At the r2SCAN meta-GGA level, C diffusion along the coincidence interface of Cu(001) with TiN(001) (13:9 surface unit cells, twist angle 33.7°, in-plane strain in TiN of 1.5% and 1.5%) (remark: this method missed its lab check; an idealized interface) shows a carbon interstitial migration energy in the [110] direction of 1.35 eV and a carbon interstitial migration energy in the [-110] direction of 1.35 eV.
According to DFT (PBEsol), C diffusion along the coincidence interface of Mo(110) with N-terminated wurtzite AlN(000-1) (6:5 surface unit cells, twist angle 19.5°, in-plane strain in AlN of 1.4% and -0.6%) (remark: the same calculation in r2SCAN missed its lab check; an idealized interface; some host atoms leave their sites in the lowest form) has a carbon interstitial migration energy in the [-111] direction of 1.87 eV and a carbon interstitial migration energy in the [1-12] direction of 1.87 eV.